Calculated properties

Tl2GeF6 (Fm-3m), O substituting for F, 1 in 24 | PBEsol | substitution energy: 3.50 eV
Mo2C (P-31m), N substituting for C (site 1 of 2), 1 in 9 | r2SCAN | substitution energy: -0.60 eV